compound	system	functional	remark	result
gaseous CH2=C=O	name: ketene	ωB97M-V//ωB97X-D3(BJ)	-	positive-ion energy change on relaxing from the neutral's geometry -0.18 eV
the reaction MoCp2* → Mo(Cp)* + (Cp)* on Mo(111)	-	harmonic transition-state theory on r²SCAN+rVV10//rev-vdW-DF2	the same calculation in rev-vdW-DF2 missed its lab check on barriers	log10(k_f/s⁻¹) at 200 °C 8.3; log10(k_f/s⁻¹) at 300 °C 9.1; log10(k_f/s⁻¹) at 400 °C 9.7; log10 of the site-normalized backward rate constant in s⁻¹ at unit coverages, 300 °C 3.3
N on O's site in amorphous InGaZnO4 of low density (4.75 g/cm³)	at an O site originally bonded to Ga at 1.80 Å, Zn at 1.91 Å, Zn at 2.10 Å, Fermi level at the conduction band minimum, against ½N2 and ½O2	r²SCAN	a learned potential made the glass; not checked against measurements, and a related check on crystals missed; a single hole may be bound too weakly; one site in one model	defect formation energy, q = 0 4.34 eV
CO on the (0001) surface of cobalt	-	detailed balance with unit sticking on r²SCAN+rVV10//rev-vdW-DF2	the same calculation in rev-vdW-DF2 missed its lab check on binding energies	log10 of the desorption rate constant in s⁻¹ at 200 °C -1.8; log10 of the desorption rate constant in s⁻¹ at 300 °C 1.2; log10 of the desorption rate constant in s⁻¹ at 400 °C 3.3
otherwise chlorine-terminated Si(001)-2×1 surface	reaction H2O(g) → OH* + H* (dissociative adsorption) at the two atoms of one dimer (bare Si and bare Si), 2.36 nm² cell	RPBE//r²SCAN+rVV10	not checked against measurements	reactant adsorption energy (negative if bound) -0.68 eV; reaction energy ΔE (separated reactants → product) -2.29 eV
Cu2O(100) with 5.6 bridging OH per nm² (a model of copper's native oxide)	reaction Ru(tmm)(CO)3 → Ru(tmm)(CO)2* + CO (Ru(tmm)(CO)3 = tricarbonyl(trimethylenemethane)ruthenium) at a full inhibitor layer of acetylacetone (enol) (bound by Hacac + OH* → C5H7O2* + H2O; 2.8 per nm²), less one molecule per cell,, 1.43 nm² cell, gas at 10 Pa	transition-state theory on r²SCAN+rVV10	not checked against measurements; from a constrained structure, not a true saddle; with estimated vibrations	Arrhenius activation energy for reaction from the adsorbed state (250 °C) 1.45 eV; log10 of the prefactor of the reaction from the adsorbed state in s⁻¹ at 250 °C 12.4; log10 of the first-order rate constant for reaction of the adsorbed species, in s⁻¹, at 250 °C -1.6; decadic logarithm of the reverse reaction rate constant, k in s⁻¹, at 250 °C 8.2; log10 of the reactive sticking coefficient at 250 °C -14.1
vacuum-separated HfO2 (100) slab containing 6 cation planes and constructed from the non-centrosymmetric orthorhombic structure (space group Pca2_1)	polar axis c, 1×2 cell, bare, doped with 1 Si for Hf per 51 Å² cell, dopants in the outermost cation layer	r²SCAN+rVV10	not checked against measurements; the doped film is only metastable; the k-mesh can miss a band edge	depth of the valence band maximum below the vacuum level of the face near the dopants 7.56 eV; IE (face away from the dopants) 7.60 eV; electron affinity of the surface near the dopants 3.33 eV; electron affinity of the far surface 3.37 eV; theoretical band gap E_g (counting any surface states) 4.24 eV
Cl loss from SiCl3I* to give SiCl2I* and Cl* on Si-terminated C49-TiSi2(021) (a axis shortest, b axis longest)	-	optB88-vdW//rev-vdW-DF2	the same calculation in rev-vdW-DF2 missed its lab check	activation energy from the adsorbed reactant 0.56 eV; apparent activation barrier, referenced to the gas-phase reactant 0.01 eV
sapphire (Al2O3)	W in an interstitial position, charge +1, spin 1/2, about Ci symmetry, nucleus: Al with 6 O at 1.79 to 2.22 Å and 1 W at 2.28 Å, 2.28 Å from the atom with the most spin, mean of 2 alike	DD-PBE0 on HSE06 geometries	the isotropic part lacks core polarization	²⁷Al isotropic hyperfine coupling constant -25.2 MHz; ²⁷Al dipolar hyperfine coupling b (A_∥ = a_iso + 2b) 0.70 MHz
AbA BcB CaC AbA BcB CaC AbA polytype of 7-layer WS2	sites lettered from the bottom, anions in capitals	HSE06 on r²SCAN+rVV10 geometries	not checked against measurements	theoretical band gap E_g 1.51 eV
gas-phase reaction GaH2(NEtMe) → GaH3 + MeN=CHMe	-	PBE0-D3(BJ)	not checked against measurements	heat of reaction at 298 K (ΔH, negative if exothermic) 132.6 kJ mol⁻¹; ΔrS(298 K, 1 bar) 148 J/(mol K)
wurtzite ZnO with Ga on 8.33% of the cation sites and compensating vacancies on 4.17% of the cation sites	stress-free, one quasi-random Zn42Ga4O48 cell	GGA-PBEsol	not checked against measurements	cell length a 3.230 Å; unit-cell edge c 5.193 Å
Al3Sc(111) slab with Al/Sc termination carrying adsorbed Al(acac)I2	acac: acetylacetonate	rev-vdW-DF2	this method missed its lab check on binding energies	free energy of adsorption with harmonic vibrational contributions at 200 °C and 10 Pa -0.81 eV; free energy of adsorption with harmonic vibrational contributions at 300 °C and 10 Pa -0.50 eV; free energy of adsorption with harmonic vibrational contributions at 400 °C and 10 Pa -0.19 eV
a free-standing (112) film of 8 cation layers cut from tetragonal (P42/nmc) HfO2	indexed on a 3.6 × 3.6 × 5.2 Å cell, with 2 H2O taken up on each face per 36 Å² cell	r²SCAN on r²SCAN+rVV10 geometries	not checked against measurements; it may have no barrier to the lower form; sensitive to the arrangement of H; only metastable	magnitude of the vacuum potential step across the slab 0.00 eV
gaseous IrCp(CO)(NCMe)	name: (acetonitrile)(carbonyl)(cyclopentadienyl)iridium	binary-encounter-Bethe (BEB) theory on Hartree-Fock orbitals with an ωB97M-V threshold	not checked against measurements; Hartree-Fock's electronic state may differ from DFT's	electron-impact total ionization cross section (TICS) at 8 eV 0.682 Å²; electron-impact total ionization cross section (TICS) at 10 eV 1.64 Å²; electron-impact total ionization cross section (TICS) at 12 eV 3.26 Å²; electron-impact total ionization cross section (TICS) at 15 eV 5.64 Å²; electron-impact total ionization cross section (TICS) at 20 eV 10.6 Å²; electron-impact total ionization cross section (TICS) at 30 eV 18.4 Å²
densified a-SiO2	one H2 molecule, at one cell's bottleneck, in a ring of 6 Si and 6 O atoms, centred 1.82 Å from the nearest atom of the undisturbed glass, closest contact H to O 2.25 Å	rev-vdW-DF2 on r²SCAN+rVV10 geometries	not checked against measurements; the glass is a bond-switching model	E_a for permeation (highest transition state on the easiest route through the glass vs. the free gas) 0.70 eV; bottleneck energy of the easiest diffusion path through the glass, relative to the most stable site 0.77 eV